Computed values

Formula & Space group & Case & Theory & Average distance from the impurity site to the 8 nearest atoms [Å] & Change in cell volume per atom [%] \\
\hline
AuGa & Pnma & Si atom occupying a Ga lattice site (Si$_\text{Ga}$), Si doping level: 25% & GGA-PBE & 2.769 & -0.936 \\